{"formula": "MgCdHgTe3", "sg": "#115", "xc": "DFT-r2SCAN", "lattice constant a [Å]": 4.636, "lattice constant c [Å]": 19.45}
{"formula": "KMnCl3", "sg": "#127", "xc": "DFT-PBEsol", "remark": "not the ground state; doubtful", "mean electron effective mass [m_e]": 1.25}